| Crystal | System | Theory | Remark | Lowest unoccupied level of the slab (after the step, with any gaseous product gone, relative to vacuum) [eV] |
|---|---|---|---|---|
| H-Ge(111) surface with each top Ge atom singly terminated | etch step (*Ge)3GeH + H2O(g) + NH3(g) → (*Ge)3Ge(OH) + H2(g) + NH3(g) (H2O replacing H, with NH3 as the proton's relay), periodic slab with a lateral area of 1.25 nm² | HSE06-D3(BJ)//r²SCAN+rVV10 | its k-points omit Γ, so the gap may be too wide | -3.12 |
| (2×1)-reconstructed Si$_{0.5}$Ge$_{0.5}$(100) surface with each dimer atom terminated by one hydrogen atom | etch step (*Ge)2(*GeH)Si(OH) + H2O(g) + H2O(g) → (*Ge)2Si(OH)2 + *GeH2 + H2O(g) (H2O breaking the Si-Ge dimer bond, with a second H2O as the proton's relay), at the Si atom initially bonded to one O (1.66 Å) and three Ge (2.39, 2.39, 2.46 Å), 2.46 Å bond cleaved, 1.22 nm² surface cell | HSE06-D3(BJ)//r²SCAN+rVV10 | its k-points omit Γ, so the gap may be too wide; one random arrangement of the alloy | -3.08 |
| α-cristobalite SiO$_{2}$(101) surface with a coverage of 4.9 F/nm² | etch step (*O)SiF3 + H(g) → *OH + SiF3(g) (H• breaking the last Si-O back bond, from the O side; once the site has reacted with 2 HF), periodic slab with a lateral area of 1.63 nm² | HSE06-D3(BJ)//r²SCAN+rVV10 | - | -1.95 |
| H-Si(111) surface with each top Si atom singly terminated | etch step (*Si)GeF3 + H2O(g) → *SiH + GeF3(OH)(g) (H2O breaking the last Ge-Si back bond), periodic slab with a lateral area of 1.15 nm² | HSE06-D3(BJ)//r²SCAN+rVV10 | its k-points omit Γ, so the gap may be too wide | -3.42 |